Simulation summary

monoclinic HfO2 (P21/c), Sr on Hf's site next to Zr on Hf's site, charge -1, spin 1/2, about C1 symmetry, nucleus: Hf with 7 O at 2.03 to 2.28 Å, 3.89 Å from the atom with the most spin by r2SCAN on HSE06 geometries => local spin population from Voronoi analysis 0.006 electrons
H2 adsorbed on Co/Si-terminated CoSi(100) precovered with 13.7 Si per nm², 1.17 nm² cell by r2SCAN+rVV10//rev-vdW-DF2 (remark: the same calculation in rev-vdW-DF2 missed its lab check on clean surfaces; the slab's lower magnetic state isn't used; it binds differently on the clean surface) => shift in adsorption energy vs. the clean surface (positive if weaker) 0.78 eV
gaseous CoCp(py)⁻, doublet, anion of: (cyclopentadienyl)(pyridine)cobalt by ωB97X-D3(BJ) => zero-point vibrational energy 4.620 eV
a 2-atom In cluster on α-cristobalite SiO2(101) with 2.4 OSiMe3 and 2.4 OH per nm², lowest flat-lying form by r2SCAN+rVV10 (remark: may include a change of the surface itself; an atom lies within the surface; the flat form isn't level) => shortest In-In internuclear distance in the cluster 3.02 Å, minimum distance to surface H atoms 2.74 Å, cluster charge by Bader (QTAIM) partitioning 0.20 e, ms of the cluster (Hirshfeld, net) 1.5 μB, E_adh (vs. isolated cluster at its as-adsorbed geometry, positive if bound) 0.54 eV
NiSi (Pnma), Al_Si–N_Ni pair with N off-center, MnP-type structure, 96-site supercell by RPBE on rescaled r2SCAN geometries (remark: not checked against measurements; may include binding to the vacancy beside N; the interaction reaches far, so further shells and periodic images may matter; only an order of magnitude, with no vibrational entropy) => log₁₀ K_pair at 100 °C (dilute-limit equilibrium ratio of pair concentration to the product of isolated-solute concentrations, all per host atom) 5.5, log₁₀ K_pair at 400 °C (dilute-limit equilibrium ratio of pair concentration to the product of isolated-solute concentrations, all per host atom) 3.3
Ge(100)-(2×1), with one OH and one H on each dimer, and every OH on the same side of the row, F atom (in C5H2F6O2; bonded to C; one of 6 alike) of reacted hexafluoroacetylacetone (enol) (turned into C5H3F6O3 (with OH from the slab, on Ge)), coverage 0.78 per nm² by PBEsol ΔSCF on r2SCAN+rVV10 geometries (remark: not checked against measurements; other products may be lower) => F 1s binding energy shift with respect to F bonded to C in Hhfac vapor, average of 6 like atoms -2.04 eV
the second transition state in the aqueous cleavage of the Si-F bond of Si(OH)3-F by water, 4 further explicit waters, in pure water, associative path; at this point: H transfer by ωB97M-V/SMD//B3LYP-D4 => Si-F WBO (bond to leaving group) 0.49, IAO atomic charge at the Si centre 1.92 e, partial charge on the leaving fluorine from intrinsic atomic orbital analysis -0.66 e
bare TiN(100), surface Ti atom (bonded to H and 5 N; 0.1 Å below the adsorbate-free surface's top heavy atom) beside reacted SiH3Cl (split into SiH3 (on N and Ti) and Cl (on Ti)), coverage 0.86 per nm² by r2SCAN+rVV10 (remark: other products may be lower) => d_Ti-H 1.97 Å, min. Ti-N bond distance 2.02 Å, longest Ti–N bond length 2.25 Å
NbAl3 (I4/mmm), indium diffusion by exchange with a vacancy, occupying the Al lattice site, associated with a missing Al atom by RPBE on r2SCAN geometries (remark: not checked against measurements) => impurity–vacancy binding energy (positive if attractive) 0.16 eV
Mo(110) with no preadsorbed species, band of the antisymmetric deformation of CH3 bonded to Mo and Si (mixed with the umbrella of CH3 bonded to Mo and Si; the lower in wavenumber of 2 such; 2 modes per cell) at the reacting site before the step F* + SiMe3* → SiMe3F (earlier: SiMe3F dissociates at its bond to F), computational cell 1.1 nm² in area by r2SCAN+rVV10 (remark: such values missed their lab check in r2SCAN+rVV10) => intensity-weighted ⟨ν̃_harm⟩ 1308 1/cm, vibrational wavenumber in the harmonic approximation with hydrogen exchanged for deuterium 946 1/cm
amorphous oxide with a metal composition of In:Ga:Zn = 1:4:1, In atom (bonded to 6 O; to 5 O without the defect; 3.17 Å from the defect) at an O vacancy holding one H (charge -1; as H on metal; the missing O was bonded to 1 In and 2 Ga; nearest metals In at 1.7 Å, Ga at 1.9 Å, Ga at 1.9 Å, Ga at 3.2 Å and Ga at 3.6 Å) by r²SCAN (remark: such values missed their lab check, which had only other elements; a learned potential made the glass; metals trap two of the electrons, and in HSE06 such forms are almost never as stable as charge +1) => ¹¹⁵In NMR quadrupolar coupling parameter C_Q -116 MHz, η (EFG) 0.69
OH-terminated m-ZrO2(-111) (4.5 bridging OH nm⁻²), C atom (bonded to H and 2 C; one of 2 alike) of intact adsorbed pyrrole, adsorbed at an areal density of 0.75/nm² by r2SCAN ΔSCF on r2SCAN+rVV10 geometries (remark: its lab check passed, but had no case like this) => C 1s binding energy (referenced to the vacuum level of the adsorbate-free surface, calibrated to one measured line) 289.12 eV
MgZn3Se4 (P-43m), N on Se's site, an ordered alloy, with the pure elements as reservoirs by rev-vdW-DF2 with HSE06 band edges (remark: not checked against measurements) => formation energy (EF = Eg/2) 1.99 eV, favoured charge state with the Fermi energy at the middle of the band gap -1 e
the reaction Ru(chd)(CO)* → Ru(CO)* + chd* on Al/Ru-terminated RuAl(110), chd: 1,3-cyclohexadiene by harmonic transition-state theory on r2SCAN+rVV10//rev-vdW-DF2 (remark: the same calculation in rev-vdW-DF2 missed its lab check on barriers; the saddle has no imaginary mode on a rigid slab; close to its periodic image, so may depend on the cell's size; DFT didn't follow the whole path; the slab's lower magnetic state isn't used) => log₁₀ of the forward rate constant kf (s⁻¹) at 200 °C 0.5, log₁₀ of the forward rate constant kf (s⁻¹) at 300 °C 2.5, log₁₀ of the forward rate constant kf (s⁻¹) at 400 °C 3.9, log10 of the site-normalized backward rate constant in s⁻¹ at unit coverages, 300 °C 8.9
amorphous oxide with a metal composition of In:Ga:Zn = 3:1:1, O atom (bonded to 4 In; 3.27 Å from the defect) at interstitial H (charge -1; as H on metal; nearest metals In at 1.8 Å, In at 2.2 Å, In at 2.8 Å, Ga at 3.6 Å and In at 3.6 Å) by HSE06 on r2SCAN geometries (remark: such values missed their lab check; a learned potential made the glass; the structure isn't a minimum in HSE06; usually not the lowest form at this charge; includes a lasting rearrangement of the glass) => ¹⁷O C_Q -2.22 MHz
amorphous GeSe2 network, reaction Ge-Se + NH3 → Ge-NH2 + H-Se of one molecule with one Ge-Se bond, initial structure without the molecule, one site selected for a low TS, d(Ge–Se) = 2.4 Å, ∠Ge–Se–Ge = 79°, neighbors: 4 Se (attacked Ge), 2 Ge (leaving Se) by r2SCAN+rVV10 (remark: a learned potential made the glass) => net Bader charge of the germanium atom under attack 0.99 e, atoms-in-molecules (AIM) net charge of the leaving selenium -0.50 e
As dangling bond (backed by one Al, one Ga and one In) with added SH near the interface of Al2O3 on As-terminated In0.5Ga0.5As(001), 1.1 Å beneath the top (001) surface of In0.5Ga0.5As, As-terminated, in contact with Al2O3, interface 1 by r²SCAN (remark: one site in one model; the passivant doesn't stay bonded at the defect; the defect moves or rebonds away from this site; this method missed its lab check) => S-H bond length, charge state 0 1.344 Å, harmonic S–H stretching wavenumber in charge state 0 2602 1/cm, anharmonic S-H stretch wavenumber, charge state 0 2468 1/cm, harmonic ω(S-D) at charge state 0 1868 1/cm, S-D local vibrational mode (LVM) frequency with anharmonic correction, charge state 0 1800 1/cm
monoclinic (P21/c) ZrO2 with Y on 6.25% of the cation sites and Mo on 3.12% of the cation sites, stress-free, one quasi-random Zr29Y2MoO64 cell by r2SCAN+rVV10 => mean BEC of Y 3.99 e, mean BEC of Zr 5.32 e, mean BEC of Mo 6.36 e, mean BEC of O -2.64 e
diamond cubic Si (Fd-3m), Ga on Si's site next to interstitial Cr, charge 0, spin 5/2, about C3v symmetry, nucleus: Si with 4 Si at 2.36 Å, 4.53 Å from the atom with the most spin, mean of 3 alike by HSE06 => local spin population from Voronoi analysis 0.008 electrons, s-orbital spin population in the atom's PAW sphere 0.001 electrons, integrated d spin density inside the atomic PAW sphere 0.001 electrons
NH3(ads) → NH2(ads) + H(ads) on Ru(10-15) at a PhEt precoverage of 1.8 nm⁻², 1.69 nm² cell, PhEt: ethylbenzene by rev-vdW-DF2 => TS N···H distance (bond cleavage) 1.53 Å, abs(ν_imag) at the TS, rigid slab 1062 1/cm, net Bader charge of the adsorbate at the transition state -0.28 e, ZPE(TS) − ZPE(reactant state) -0.27 eV
an extra B atom in amorphous Ni50Ta50, relaxed from the largest voids, mean over sites by RPBE on r2SCAN geometries (remark: the same calculation in r2SCAN missed its lab check; a learned potential made the glass; single hops understate the barrier to diffusion) => lowest barrier for a single hop 1.06 eV
amorphous oxide with a metal composition of In:Ga:Zn = 3:1:2, Zn atom (bonded to 4 O; 3.17 Å from the defect) at an O vacancy (charge +2; the missing O was bonded to 2 In, 1 Ga and 1 Zn; nearest metals In at 1.9 Å, Ga at 2.0 Å, In at 2.6 Å, In at 2.9 Å and Zn at 3.2 Å) by LAK on r2SCAN geometries (remark: such values missed their lab check; a learned potential made the glass; includes a lasting rearrangement of the glass; the sign means little, as η is near 1) => C_Q(⁶⁷Zn) -21.2 MHz
amorphous In-Zn oxide (In:Zn = 5:1), O atom (bonded to 3 In and 1 Zn; 2.76 Å from the defect) at interstitial H (charge +1; as a hydroxyl; nearest metals Zn at 2.4 Å, In at 2.6 Å, In at 2.7 Å, In at 2.8 Å and Zn at 2.8 Å) by r²SCAN (remark: such values missed their lab check; a learned potential made the glass) => ¹⁷O C_Q 3.08 MHz, η (EFG) 0.10
Ag interstitial in a-Ni50Ta50, optimized from starting points in the largest free-volume pockets, avg. over sites by PBEsol on r2SCAN geometries (remark: the same calculation in r2SCAN missed its lab check; a learned potential made the glass; single hops understate the barrier to diffusion) => lowest barrier for a single hop 1.91 eV
amorphous In-Ga mixed oxide with a molar In-to-Ga ratio of 3:1, In atom (bonded to 5 O; 3.77 Å from the defect) at an O vacancy with one H 3.2 Å away (charge -1; as H on metal; the missing O was bonded to 4 In; the metals nearest to the vacant site are In at 1.8 Å, In at 1.8 Å, In at 2.4 Å, In at 3.8 Å and In at 3.8 Å) by LAK on r2SCAN geometries (remark: such values missed their lab check, which had only other elements; a learned potential made the glass; metals trap two of the electrons, and in HSE06 such forms are almost never as stable as charge +1) => ¹¹⁵In NMR quadrupolar coupling parameter C_Q 203 MHz
Si-C bond scission of SiF3-CH2F by water in aqueous solution (cluster model of an as-made or plasma-exposed low-k film), +3 explicit H2O, pure H2O, associative, not the lowest path found by ωB97M-V/SMD//B3LYP-D4 (remark: this method missed its lab check; rough, as a constrained structure stands in for a saddle) => maximum Gibbs energy rise from the reactants or any minimum to a later transition state at 25 °C 133.6 kJ/mol
NbN (P-6m2), La impurity, chemical-potential range limited by precipitation of the pure elements or by vacancies forming spontaneously, without other compounds as competing phases by r²SCAN (remark: this method missed its lab check) => equilibrium activation energy for diffusion by the Nb vacancy mechanism, relative to its most stable site (Nb-rich limit) 5.56 eV, equilibrium Ea for Nb-vacancy-assisted diffusion from the ground-state site, N-rich 2.90 eV
As vacancy near the Al2O3/Ga-terminated GaAs(001) interface, interface 1 (Al2O3 on the upper cation-terminated (001) face of GaAs), 1.7 Å into GaAs, bonded to 4 Ga by r²SCAN (remark: one site in one model; one charge is only metastable; the defect moves or rebonds away from this site; includes a wider rearrangement of the stack; a lower state of another sort isn't counted; not converged with the cell's size; the same calculation in HSE06 missed its lab check) => thermodynamic charge-state transition energy (+2/+1) from the valence band top of GaAs -0.22 eV
SnF4 (001) surface, top Sn atom (originally bonded to 6 F) carrying 2 H (the surface has 2 F fewer), periodic surface cell, 1.65 nm² in area by r2SCAN+rVV10 (remark: a state may be metastable) => Bader charge of the Sn atom 2.17 e, combined Bader charge of the ligands -0.48 e, Sn atom outward displacement 0.08 Å, shortest bond length between the Sn atom and the surface 2.13 Å, remaining back-bond count of the Sn atom to the surface 4
HfZrO4 (P2_1), palladium at an interstitial site (Pd_i), chemically ordered alloy by DD-RSH-CAM (remark: a lower state may be missing; less sure for a partly filled d or f shell; the guest may have taken a host atom's site; this method missed its lab check) => ε(-2/0) − Ev 5.16 eV, Ec − ε(-2/0) 1.56 eV
[Ni(H2O2)(O2)(H2O)4]⁺ in aqueous solution, octahedral, quartet, ligand bound by 1 O and 1 OH, protonated at O and coordinated O; ligand, in any protonation state: peroxide by ωB97M-V/SMD//B3LYP-D4 with 12 explicit outer waters (remark: a ligand is largely a radical, so the oxidation state is only formal) => total IAO charge on the outer water molecules 0.43 e
atomic H adsorbed on Al-terminated γ-TiAl(110) precovered with 15.3 Al per nm², slab area 1.37 × 10⁻¹⁴ cm² per cell by rev-vdW-DF2 (remark: this method missed its lab check on clean surfaces) => reaction energy of formation from gaseous H2 -0.36 eV, shift in adsorption energy vs. the clean surface (positive if weaker) 0.21 eV